Calculated properties

Within MACE-MPA-0 (machine-learned potential), AlGaSSe₂ [Cc] is found to have a ΔHf of -0.76 eV atom⁻¹.